| formula | case | method | remark | result |
|---|---|---|---|---|
| AlP:Ge (F-43m, [Ge] = 1.5×10²¹ cm⁻³, 6.25% of the Al sublattice) | neutral dopants in a periodic supercell, undoped r2SCAN lattice parameters, without SOC | TASK on r2SCAN geometries | not checked against measurements; its carriers are neither clearly free nor bound | total moment μ_tot per dopant 0.86 μ_B; μ(Ge) 0.17 μ_B; magnetic moment on the neighbours of Ge 0.19 μ_B |
| ZnTe (F-43m) at a substitutional In doping level of 5.6×10²⁰ cm⁻³ (Zn-site dopant fraction x = 3.12%) | neutral dopants in a periodic supercell, lattice constants fixed at the undoped r2SCAN+rVV10 values, without SOC | r²SCAN | not checked against measurements; its carriers are neither clearly free nor bound | total moment μ_tot per dopant 0.92 μ_B; μ(In) 0.25 μ_B; magnetic moment on the neighbours of In 0.40 μ_B |
| InP (F-43m) at a substitutional Zr doping level of 6.1×10²⁰ cm⁻³ (In-site dopant fraction x = 3.12%) | periodic neutral doping, host r2SCAN-rVV10 lattice, site symmetry -42m, without spin-orbit coupling | r²SCAN | not checked against measurements; another form is close in energy, and other methods may prefer it; dopant states pin the Fermi level, so the carrier count is an estimate | total moment μ_tot per dopant 0.95 μ_B; μ(Zr) 0.49 μ_B; magnetic moment on the neighbours of Zr -0.03 μ_B |
| I-doped 2H-MoSe2 (P63/mmc) with 2.08% of Se sites substituted (6.7×10²⁰ cm⁻³) | non-SOC calculation, bulk layered phase, ordered array of charge-neutral dopants, undoped lattice constants from r2SCAN+rVV10 | LAK on r2SCAN+rVV10 geometries | not checked against measurements; its carriers are neither clearly free nor bound | total moment μ_tot per dopant 0.79 μ_B; μ(I) 0.02 μ_B; magnetic moment on the neighbours of I 0.75 μ_B |
| 2H-MoS2 (P63/mmc) with Sn on 4.17% of the Mo sites (7.7×10²⁰ cm⁻³) | bulk layered crystal, periodic array of neutral dopants, at the undoped r2SCAN+rVV10 lattice, site symmetry mm2, no spin-orbit coupling | LAK on r2SCAN+rVV10 geometries | not checked against measurements; another form is close in energy, and other methods may prefer it | total moment μ_tot per dopant 1.99 μ_B; μ(Sn) 0.03 μ_B; magnetic moment on the neighbours of Sn 0.04 μ_B |
| AlP (F-43m) at a substitutional O doping level of 7.6×10²⁰ cm⁻³ (P-site dopant fraction x = 3.12%) | ordered neutral dopants, r2SCAN lattice parameters of the pristine host, site symmetry 3m, spin-orbit coupling neglected | r²SCAN | not checked against measurements | total moment μ_tot per dopant 1 μ_B; μ(O) 0.06 μ_B; magnetic moment on the neighbours of O 0.17 μ_B |
| Pb-doped InGaZnO4 (R3m, 6.25% of Ga sites, 7.7×10²⁰ cm⁻³) | non-SOC calculation, crystal with distinct Ga and Zn layers, ordered array of charge-neutral dopants, undoped lattice constants from r2SCAN | TASK on r2SCAN geometries | not checked against measurements | total moment μ_tot per dopant 1 μ_B; μ(Pb) 0.31 μ_B; magnetic moment on the neighbours of Pb 0.58 μ_B |
| β-phase Ga2O3 (C2/m) doped on Ga sites to Pb/(Pb + Ga) = 1.67 at.% (6.3×10²⁰ Pb atoms/cm³) | neutral dopant in a periodic supercell, site coordinated by 6 O, undoped r2SCAN lattice parameters, Cs site symmetry, without SOC | r²SCAN | not checked against measurements; another form is close in energy, and other methods may prefer it | total moment μ_tot per dopant 1 μ_B; μ(Pb) 0.33 μ_B; magnetic moment on the neighbours of Pb 0.58 μ_B |
| molybdenum-doped cubic SrTiO3 (space group Pm-3m), 6.25% Ti-site substitution, 1.0×10²¹ cm⁻³ | periodic array of neutral dopants, at the undoped r2SCAN lattice, site symmetry m-3m, no spin-orbit coupling | LAK on r2SCAN geometries | not checked against measurements; another form is close in energy, and other methods may prefer it; its carriers are neither clearly free nor bound | total moment μ_tot per dopant 2 μ_B; μ(Mo) 1.27 μ_B; magnetic moment on the neighbours of Mo -0.01 μ_B |
| beta-Ga2O3 (C2/m) containing 3.2×10²¹ tantalum atoms per cubic centimeter in place of 8.33% of its gallium atoms | neutral dopant in a periodic supercell, site coordinated by 6 O, undoped r2SCAN lattice parameters, Cs site symmetry, without SOC | HSE06 on r2SCAN geometries | not checked against measurements; unreliable, as the coarse k-mesh may polarize the carriers falsely; dopant states pin the Fermi level, so the carrier count is an estimate | total moment μ_tot per dopant 1.34 μ_B; μ(Ta) 0.96 μ_B; magnetic moment on the neighbours of Ta -0.01 μ_B |
| In2O3:Pb (Ia-3, 6.25% of In sites, [Pb] = 1.9×10²¹ cm⁻³) | neutral dopant in a periodic supercell, site coordinated by 6 O, undoped r2SCAN lattice parameters, site symmetry 2, without SOC | r²SCAN | not checked against measurements; another form is close in energy, and other methods may prefer it; its carriers are neither clearly free nor bound | total moment μ_tot per dopant 0.20 μ_B; μ(Pb) 0.06 μ_B; magnetic moment on the neighbours of Pb 0.11 μ_B |
| F-doped 2H-MoTe2 (P63/mmc) with 1% of Te sites substituted (2.6×10²⁰ cm⁻³) | bulk vdW solid, neutral dopant array, undoped-host lattice parameters from r2SCAN+rVV10, site point group m, SOC off | LAK on r2SCAN+rVV10 geometries | not checked against measurements; another form is close in energy, and other methods may prefer it | total moment μ_tot per dopant 1 μ_B; μ(F) 0.04 μ_B; magnetic moment on the neighbours of F 1.12 μ_B |
| 4H-SiC (P63mc) with Be on 2.78% of the Si sites (1.3×10²¹ cm⁻³) | periodic array of neutral dopants, site beside 4 C (hexagonal), at the undoped r2SCAN lattice, site symmetry 3m, no spin-orbit coupling | LAK on r2SCAN geometries | not checked against measurements; another form is close in energy, and other methods may prefer it | total moment μ_tot per dopant 0.44 μ_B; μ(Be) 0.03 μ_B; magnetic moment on the neighbours of Be 0.18 μ_B |
| cubic BN (F-43m) with Si on 6.25% of the N sites (5.3×10²¹ cm⁻³) | periodic array of neutral dopants, at the undoped r2SCAN lattice, site symmetry -43m, no spin-orbit coupling | r²SCAN | not checked against measurements; another form is close in energy, and other methods may prefer it; its carriers are neither clearly free nor bound | total moment μ_tot per dopant 0.99 μ_B; μ(Si) 0.21 μ_B; magnetic moment on the neighbours of Si 0.27 μ_B |
| ZnTe:In (F-43m, [In] = 1.1×10²¹ cm⁻³, 6.25% of the Zn sublattice) | neutral dopants in a periodic supercell, lattice constants fixed at the undoped r2SCAN+rVV10 values, without SOC | TASK on r2SCAN geometries | not checked against measurements | total moment μ_tot per dopant 1 μ_B; μ(In) 0.18 μ_B; magnetic moment on the neighbours of In 0.42 μ_B |
| Nb-doped 2H-MoTe2 (P63/mmc, 12.5% of Mo sites substituted, 1.6×10²¹ cm⁻³) | non-SOC calculation, bulk layered phase, ordered array of charge-neutral dopants, undoped lattice constants from r2SCAN+rVV10 | TASK on r2SCAN+rVV10 geometries | not checked against measurements | total moment μ_tot per dopant 0.43 μ_B; μ(Nb) 0.04 μ_B; magnetic moment on the neighbours of Nb -0.04 μ_B |
| 2H-WS2 (P63/mmc) with Ge on 2.08% of the S sites (7.7×10²⁰ cm⁻³) | bulk layered crystal, periodic array of neutral dopants, at the undoped r2SCAN+rVV10 lattice, site symmetry 3m, no spin-orbit coupling | LAK on r2SCAN+rVV10 geometries | not checked against measurements; another form is close in energy, and other methods may prefer it | total moment μ_tot per dopant 2 μ_B; μ(Ge) 0.28 μ_B; magnetic moment on the neighbours of Ge 0.90 μ_B |
| Tl-doped 3C-SiC (F-43m) with 3.12% of the C sites substituted (1.5×10²¹ cm⁻³) | neutral dopants in a periodic supercell, undoped r2SCAN lattice parameters, without SOC | LAK on r2SCAN geometries | not checked against measurements | total moment μ_tot per dopant 1.05 μ_B; μ(Tl) 0.25 μ_B; magnetic moment on the neighbours of Tl 0.18 μ_B |
| Fe-doped 2H-WSe2 (P63/mmc) with 4.17% of W sites substituted (6.7×10²⁰ cm⁻³) | layered bulk, periodic neutral impurities, cell held at the host r2SCAN+rVV10 lattice, point group -6m2 at the dopant, SOC neglected | LAK on r2SCAN+rVV10 geometries | not checked against measurements; another form is close in energy, and other methods may prefer it | total moment μ_tot per dopant 2 μ_B; μ(Fe) 3.38 μ_B; magnetic moment on the neighbours of Fe 0.48 μ_B |
| AlN (P63mc) at a doping level of 1.3×10²¹ cm⁻³ (2.78% substitution of N by S) | periodic array of neutral dopants, undoped r2SCAN lattice, site symmetry m, no SOC | LAK on r2SCAN geometries | not checked against measurements | total moment μ_tot per dopant 1 μ_B; μ(S) 0.00 μ_B; magnetic moment on the neighbours of S 0.12 μ_B |
| Zr-doped 2H-MoTe2 (P63/mmc) with 4.17% of Mo sites substituted (5.4×10²⁰ cm⁻³) | layered bulk, q = 0 dopants in a periodic supercell, cell fixed at the host r2SCAN+rVV10 lattice, dopant site mm2, spin-orbit coupling not included | TASK on r2SCAN+rVV10 geometries | not checked against measurements; another form is close in energy, and other methods may prefer it | total moment μ_tot per dopant 2 μ_B; μ(Zr) 0.13 μ_B; magnetic moment on the neighbours of Zr -0.18 μ_B |
| AlN (P63mc) with S on 6.25% of the N sites (3.0×10²¹ cm⁻³) | periodic array of neutral dopants, at the undoped r2SCAN lattice, no spin-orbit coupling | LAK on r2SCAN geometries | not checked against measurements | total moment μ_tot per dopant 1 μ_B; μ(S) 0.00 μ_B; magnetic moment on the neighbours of S 0.23 μ_B |